| compound | symmetry | case | method | distance between Nb and its nearest neighbor N in the -1 charge state [angstrom] | displacement of Nb from the lattice site in charge state -1 [angstrom] | distance between Nb and its nearest neighbor N in the -2 charge state [angstrom] | displacement of Nb from the lattice site in charge state -2 [angstrom] |
|---|---|---|---|---|---|---|---|
| h-boron nitride | P6_3/mmc | Nb incorporated on the B sublattice | DD-RSH-CAM | 1.98 | 1.28 | 2.03 | 1.39 |